Compound, Symmetry, System, Theory, Result
LaPtSn, P-6m2, -3.6% biaxial strain in the (11-20) plane, r2SCAN+rVV10, "density of states within about 0.2 eV of the Fermi level 0.372 states/eV per atom; mean Fermi velocity 5.210 10⁵ m/s; mean in-plane stress, positive in tension -4.793 GPa"
La5Ag, P4/mmm, +3% biaxial strain in the (110) plane, MS-B86bl, "density of states within about 0.2 eV of the Fermi level 1.563 states/eV per atom; energy relative to the unstrained cell 5.845 meV/atom; mean in-plane stress, positive in tension 1.002 GPa"